DFT results

r2SCAN+rVV10 predicts that AgMnTe₃ in R-3, no. 148 has a plasma energy ħω_p of 3.04 eV, a root-mean-square Fermi velocity of 4.24 ×10⁵ m/s, a figure of merit ρ_0λ of 24.5 ×10⁻¹⁶ Ω m², a lowest plasma frequency ω_p of 2.86 eV, a largest principal value of ω_p of 3.37 eV and a resistivity–mean free path product along the best axis of 21.0 ×10⁻¹⁶ Ω m².
r2SCAN gives MnFe₃Ni₆ in P2₁/m, no. 11 a plasma energy ħω_p of 5.42 eV, a root-mean-square Fermi velocity of 4.94 ×10⁵ m/s, a figure of merit ρ_0λ of 11.5 ×10⁻¹⁶ Ω m², a lowest plasma frequency ω_p of 5.21 eV, a largest principal value of ω_p of 5.74 eV and a resistivity–mean free path product along the best axis of 8.33 ×10⁻¹⁶ Ω m².
r2SCAN gives Hf3Mo2Zn in Cmmm a plasma energy ħω_p of 4.75 eV, a root-mean-square Fermi velocity of 4.35 ×10⁵ m/s, a figure of merit ρ_0λ of 10.0 ×10⁻¹⁶ Ω m², a lowest plasma frequency ω_p of 3.97 eV, a largest principal value of ω_p of 5.88 eV and a resistivity–mean free path product along the best axis of 6.43 ×10⁻¹⁶ Ω m².
r2SCAN predicts that TaPd₁₄Cu in P4/mmm, no. 123 has a plasma energy ħω_p of 4.11 eV, a root-mean-square Fermi velocity of 3.50 ×10⁵ m/s, a figure of merit ρ_0λ of 12.1 ×10⁻¹⁶ Ω m², a lowest plasma frequency ω_p of 3.60 eV, a largest principal value of ω_p of 4.34 eV and a resistivity–mean free path product along the best axis of 11.3 ×10⁻¹⁶ Ω m².
r2SCAN gives Sc2Hf2C3 in C2/m a plasma energy ħω_p of 2.44 eV, a root-mean-square Fermi velocity of 2.67 ×10⁵ m/s, a figure of merit ρ_0λ of 25.2 ×10⁻¹⁶ Ω m², a lowest plasma frequency ω_p of 1.87 eV, a largest principal value of ω_p of 2.84 eV and a resistivity–mean free path product along the best axis of 19.8 ×10⁻¹⁶ Ω m².
r2SCAN predicts that CoRh₄CuGa₂ in P4/mmm, no. 123 has a plasma energy ħω_p of 4.47 eV, a root-mean-square Fermi velocity of 4.74 ×10⁵ m/s, a figure of merit ρ_0λ of 14.3 ×10⁻¹⁶ Ω m², a lowest plasma frequency ω_p of 4.17 eV, a largest principal value of ω_p of 4.61 eV and a resistivity–mean free path product along the best axis of 13.0 ×10⁻¹⁶ Ω m².
r2SCAN gives La₃YIr₂ in C2/m, no. 12 a plasma energy ħω_p of 2.28 eV, a root-mean-square Fermi velocity of 2.85 ×10⁵ m/s, a figure of merit ρ_0λ of 29.0 ×10⁻¹⁶ Ω m², a lowest plasma frequency ω_p of 1.96 eV, a largest principal value of ω_p of 2.46 eV and a resistivity–mean free path product along the best axis of 25.6 ×10⁻¹⁶ Ω m².
r2SCAN gives La5Ir2Zn5 in C2/m a plasma energy ħω_p of 2.71 eV, a root-mean-square Fermi velocity of 2.82 ×10⁵ m/s, a figure of merit ρ_0λ of 20.3 ×10⁻¹⁶ Ω m², a lowest plasma frequency ω_p of 2.48 eV, a largest principal value of ω_p of 3.06 eV and a resistivity–mean free path product along the best axis of 16.5 ×10⁻¹⁶ Ω m².
r2SCAN predicts that La₃Ni₈Sn in R3m, no. 160 has a plasma energy ħω_p of 2.13 eV, a root-mean-square Fermi velocity of 1.95 ×10⁵ m/s, a figure of merit ρ_0λ of 22.4 ×10⁻¹⁶ Ω m², a lowest plasma frequency ω_p of 1.77 eV, a largest principal value of ω_p of 2.29 eV and a resistivity–mean free path product along the best axis of 19.8 ×10⁻¹⁶ Ω m².
r2SCAN gives BaIr2Ga2 in Fddd a plasma energy ħω_p of 0.85 eV, a root-mean-square Fermi velocity of 3.65 ×10⁵ m/s, a figure of merit ρ_0λ of 276 ×10⁻¹⁶ Ω m², a lowest plasma frequency ω_p of 0.56 eV, a largest principal value of ω_p of 1.12 eV and a resistivity–mean free path product along the best axis of 175 ×10⁻¹⁶ Ω m².
r2SCAN predicts that Hf4PdN2 in Cmcm has a plasma energy ħω_p of 3.32 eV, a root-mean-square Fermi velocity of 3.74 ×10⁵ m/s, a figure of merit ρ_0λ of 17.7 ×10⁻¹⁶ Ω m², a lowest plasma frequency ω_p of 2.06 eV, a largest principal value of ω_p of 4.29 eV and a resistivity–mean free path product along the best axis of 11.0 ×10⁻¹⁶ Ω m².
r2SCAN predicts that Sr₂RhCu₃ in Fmmm, no. 69 has a plasma energy ħω_p of 3.82 eV, a root-mean-square Fermi velocity of 5.49 ×10⁵ m/s, a figure of merit ρ_0λ of 19.5 ×10⁻¹⁶ Ω m², a lowest plasma frequency ω_p of 3.19 eV, a largest principal value of ω_p of 4.20 eV and a resistivity–mean free path product along the best axis of 15.4 ×10⁻¹⁶ Ω m².
r2SCAN predicts that Mg₅Ag₂Ga in Pbam, no. 55 has a plasma energy ħω_p of 5.10 eV, a root-mean-square Fermi velocity of 8.08 ×10⁵ m/s, a figure of merit ρ_0λ of 16.4 ×10⁻¹⁶ Ω m², a lowest plasma frequency ω_p of 4.82 eV, a largest principal value of ω_p of 5.31 eV and a resistivity–mean free path product along the best axis of 15.5 ×10⁻¹⁶ Ω m².
r2SCAN gives Y₄Ga₂O in I4/mmm, no. 139 a plasma energy ħω_p of 1.61 eV, a root-mean-square Fermi velocity of 3.15 ×10⁵ m/s, a figure of merit ρ_0λ of 66.7 ×10⁻¹⁶ Ω m², a lowest plasma frequency ω_p of 1.45 eV, a largest principal value of ω_p of 1.89 eV and a resistivity–mean free path product along the best axis of 54.2 ×10⁻¹⁶ Ω m².
r2SCAN+U predicts that V₃O₅F in P2₁, no. 4 has a plasma energy ħω_p of 0.21 eV, a root-mean-square Fermi velocity of 0.86 ×10⁵ m/s, a lowest plasma frequency ω_p of 0.05 eV, a largest principal value of ω_p of 0.29 eV, a resistivity–mean free path product along the best axis of 580 ×10⁻¹⁶ Ω m² and a current spin polarization of 100 %.
r2SCAN predicts that BaCu₇Zn₅ in Imm2, no. 44 has a plasma energy ħω_p of 4.95 eV, a root-mean-square Fermi velocity of 5.95 ×10⁵ m/s, a figure of merit ρ_0λ of 13.0 ×10⁻¹⁶ Ω m², a lowest plasma frequency ω_p of 4.86 eV, a largest principal value of ω_p of 5.02 eV and a resistivity–mean free path product along the best axis of 12.7 ×10⁻¹⁶ Ω m².
r2SCAN gives SrMg₄Ir in Pmma, no. 51 a plasma energy ħω_p of 3.51 eV, a root-mean-square Fermi velocity of 4.95 ×10⁵ m/s, a figure of merit ρ_0λ of 21.5 ×10⁻¹⁶ Ω m², a lowest plasma frequency ω_p of 2.66 eV, a largest principal value of ω_p of 3.95 eV and a resistivity–mean free path product along the best axis of 16.4 ×10⁻¹⁶ Ω m².
r2SCAN gives Y2Ni4CuGe3 in P-4m2 a plasma energy ħω_p of 4.17 eV, a root-mean-square Fermi velocity of 4.05 ×10⁵ m/s, a figure of merit ρ_0λ of 12.0 ×10⁻¹⁶ Ω m², a lowest plasma frequency ω_p of 3.57 eV, a largest principal value of ω_p of 4.43 eV and a resistivity–mean free path product along the best axis of 10.5 ×10⁻¹⁶ Ω m².
r2SCAN predicts that Ca2MgZn2 in Immm has a plasma energy ħω_p of 5.03 eV, a root-mean-square Fermi velocity of 6.93 ×10⁵ m/s, a figure of merit ρ_0λ of 14.4 ×10⁻¹⁶ Ω m², a lowest plasma frequency ω_p of 3.78 eV, a largest principal value of ω_p of 5.61 eV and a resistivity–mean free path product along the best axis of 11.9 ×10⁻¹⁶ Ω m².
r2SCAN+U gives WO₂ in P4₂/mnm, no. 136 a plasma energy ħω_p of 1.36 eV, a root-mean-square Fermi velocity of 4.03 ×10⁵ m/s, a figure of merit ρ_0λ of 110 ×10⁻¹⁶ Ω m², a lowest plasma frequency ω_p of 0.94 eV, a largest principal value of ω_p of 1.52 eV and a resistivity–mean free path product along the best axis of 87.9 ×10⁻¹⁶ Ω m².
r2SCAN gives La2Rh4Ga3Al in P-4m2 a plasma energy ħω_p of 3.76 eV, a root-mean-square Fermi velocity of 4.79 ×10⁵ m/s, a figure of merit ρ_0λ of 17.3 ×10⁻¹⁶ Ω m², a lowest plasma frequency ω_p of 2.93 eV, a largest principal value of ω_p of 4.12 eV and a resistivity–mean free path product along the best axis of 14.4 ×10⁻¹⁶ Ω m².
r2SCAN gives Pd₃PtSi₄ in Pm, no. 6 a plasma energy ħω_p of 5.16 eV, a root-mean-square Fermi velocity of 7.88 ×10⁵ m/s, a figure of merit ρ_0λ of 15.0 ×10⁻¹⁶ Ω m², a lowest plasma frequency ω_p of 4.65 eV, a largest principal value of ω_p of 5.71 eV and a resistivity–mean free path product along the best axis of 11.9 ×10⁻¹⁶ Ω m².
r2SCAN gives TaMo3 in Cmmm a plasma energy ħω_p of 7.21 eV, a root-mean-square Fermi velocity of 8.33 ×10⁵ m/s, a figure of merit ρ_0λ of 8.26 ×10⁻¹⁶ Ω m², a lowest plasma frequency ω_p of 7.00 eV, a largest principal value of ω_p of 7.33 eV and a resistivity–mean free path product along the best axis of 7.98 ×10⁻¹⁶ Ω m².
r2SCAN predicts that Ba₆RhPt₂ in Pnnm, no. 58 has a plasma energy ħω_p of 1.66 eV, a root-mean-square Fermi velocity of 2.79 ×10⁵ m/s, a figure of merit ρ_0λ of 52.8 ×10⁻¹⁶ Ω m², a lowest plasma frequency ω_p of 1.09 eV, a largest principal value of ω_p of 1.93 eV and a resistivity–mean free path product along the best axis of 39.1 ×10⁻¹⁶ Ω m².
r2SCAN gives Zr₃CNS in P-3m1, no. 164 a plasma energy ħω_p of 3.11 eV, a root-mean-square Fermi velocity of 4.30 ×10⁵ m/s, a figure of merit ρ_0λ of 23.8 ×10⁻¹⁶ Ω m², a lowest plasma frequency ω_p of 2.90 eV, a largest principal value of ω_p of 3.21 eV and a resistivity–mean free path product along the best axis of 22.2 ×10⁻¹⁶ Ω m².
r2SCAN predicts that ErNiBC in P4/nmm, no. 129 has a plasma energy ħω_p of 3.51 eV, a root-mean-square Fermi velocity of 5.96 ×10⁵ m/s, a figure of merit ρ_0λ of 24.8 ×10⁻¹⁶ Ω m², a lowest plasma frequency ω_p of 3.50 eV, a largest principal value of ω_p of 3.53 eV and a resistivity–mean free path product along the best axis of 23.3 ×10⁻¹⁶ Ω m².
r2SCAN predicts that Ti2Ni2Zn3 in R-3m has a plasma energy ħω_p of 2.16 eV, a root-mean-square Fermi velocity of 2.79 ×10⁵ m/s, a figure of merit ρ_0λ of 31.6 ×10⁻¹⁶ Ω m², a lowest plasma frequency ω_p of 2.10 eV, a largest principal value of ω_p of 2.29 eV and a resistivity–mean free path product along the best axis of 28.2 ×10⁻¹⁶ Ω m².
r2SCAN predicts that La₃IrC₄ in C2/m, no. 12 has a plasma energy ħω_p of 2.09 eV, a root-mean-square Fermi velocity of 3.95 ×10⁵ m/s, a figure of merit ρ_0λ of 46.6 ×10⁻¹⁶ Ω m², a lowest plasma frequency ω_p of 1.71 eV, a largest principal value of ω_p of 2.69 eV and a resistivity–mean free path product along the best axis of 29.6 ×10⁻¹⁶ Ω m².
r2SCAN gives Hf₃Cu₂Al₇ in R-3m, no. 166 a plasma energy ħω_p of 3.18 eV, a root-mean-square Fermi velocity of 3.93 ×10⁵ m/s, a figure of merit ρ_0λ of 21.2 ×10⁻¹⁶ Ω m², a lowest plasma frequency ω_p of 2.84 eV, a largest principal value of ω_p of 3.34 eV and a resistivity–mean free path product along the best axis of 19.0 ×10⁻¹⁶ Ω m².
r2SCAN predicts that HfCoGa₅ in P4/mmm, no. 123 has a plasma energy ħω_p of 5.26 eV, a root-mean-square Fermi velocity of 7.43 ×10⁵ m/s, a figure of merit ρ_0λ of 13.7 ×10⁻¹⁶ Ω m², a lowest plasma frequency ω_p of 3.28 eV, a largest principal value of ω_p of 6.01 eV and a resistivity–mean free path product along the best axis of 10.7 ×10⁻¹⁶ Ω m².
r2SCAN+rVV10 gives Ba₂ScPd₃Sb₄ in P-4m2, no. 115 a plasma energy ħω_p of 2.71 eV, a root-mean-square Fermi velocity of 4.62 ×10⁵ m/s, a figure of merit ρ_0λ of 38.5 ×10⁻¹⁶ Ω m², a lowest plasma frequency ω_p of 1.24 eV, a largest principal value of ω_p of 3.20 eV and a resistivity–mean free path product along the best axis of 29.1 ×10⁻¹⁶ Ω m².
r2SCAN predicts that SrAg₂In in Pnma, no. 62 has a plasma energy ħω_p of 2.89 eV, a root-mean-square Fermi velocity of 4.84 ×10⁵ m/s, a figure of merit ρ_0λ of 31.5 ×10⁻¹⁶ Ω m², a lowest plasma frequency ω_p of 2.08 eV, a largest principal value of ω_p of 3.54 eV and a resistivity–mean free path product along the best axis of 22.7 ×10⁻¹⁶ Ω m².